Simulation summary

## CsGe2Br5(02-1) slab in P1
r2SCAN+rVV10 results
surface energy: 0.19 J/m2